Computed values

Q: What does PET-MAD-S 1.6 (machine-learned potential) give for Ta4W2Ru3 [P-3m1]?
A: The compression modulus is 208 GPa.

Q: What does rVV10 give for CaO4 [P2/m]?
A: The compression modulus is 50 GPa.

Q: What does SevenNet-0 (machine-learned potential) give for NbPdSi [P63/mmc, #194]?
A: The compression modulus is 196 GPa.

Task: estimate the MACE-MPA-0 (machine-learned potential) result for tungsten diarsenide (WAs2) [P63/mmc, #194] (remark: doubtful: it relaxed to a cell whose proportions differ from the given one's by over 8%).
Answer: compression modulus 118 GPa

Q: What does EAM (force field) give for CuAl4 [R-3m, #166]?
A: The compression modulus is 86 GPa.

Q: What does GFN1-xTB (tight binding) give for GaAl3As3Bi [R3m, #160]?
A: The compression modulus is 48 GPa.

Q: What does PET-MAD-S 1.6 (machine-learned potential) give for Pb3Si4Ge7 [R3m, #160]?
A: The compression modulus is 58 GPa.

Task: estimate the DFT (r2SCAN) result for TiSi5C6 [P3m1, #156].
Answer: compression modulus 214 GPa

Q: What does DFT (PBEsol) give for YSO [Cmce, #64]?
A: The compression modulus is 111 GPa.

Q: What does HISS give for Al3N2P [I-4m2, #119]?
A: The compression modulus is 163 GPa.

Task: estimate the hybrid DFT (HSE06) result for Pt5AlGe [P4/mmm, #123].
Answer: compression modulus 225 GPa

Task: estimate the MACE-MPA-0 (machine-learned potential) result for AgIn2PS2 [I-4m2, #119].
Answer: compression modulus 55 GPa

Q: What does r2SCAN+D3(BJ) give for HfVS4 [P2/m, #10]?
A: The compression modulus is 40 GPa.

Q: What does hybrid DFT (HSE06) give for LaYMn2Ru2P4 [C222, #21]?
A: The compression modulus is 138 GPa.

Task: estimate the DFT (PBEsol) result for KRbS [P42/mmc, #131].
Answer: compression modulus 19 GPa

Q: What does HISS give for CaTiPt2Al [I-4m2]?
A: The compression modulus is 118 GPa.

Q: What does MACE-MPA-0 (machine-learned potential) give for RhPtAl2 [Cmmm, #65]?
A: The compression modulus is 193 GPa.

Task: estimate the PBE0 result for NaYRuH6 [F-43m, #216].
Answer: compression modulus 72 GPa

Task: estimate the DFT (PBEsol) result for CaPtGa [P63/mmc, #194].
Answer: compression modulus 71 GPa

Task: estimate the DFT (PBEsol) result for In4GaP3Sb2 [R3m].
Answer: compression modulus 55 GPa

Task: estimate the PET-OMat-S (machine-learned potential) result for CrTiSi3C5 [P3m1, #156].
Answer: compression modulus 181 GPa

Q: What does SG4 give for RbAgSe [P4/nmm]?
A: The compression modulus is 25 GPa.

Q: What does DFT (PBEsol) give for LiInP [P-3m1]?
A: The compression modulus is 51 GPa.

Q: What does DFT (PBEsol) give for MgLaZn2Ge2 [P-3m1, #164]?
A: The compression modulus is 74 GPa.